* Lu6S12W in R-3, #148: r2SCAN+SOC (remark: doubtful) electron effective mass m* 0.95 m_e
* FMgO4PSr in C2/c, #15: DFT-PBEsol electron effective mass m* 0.46 m_e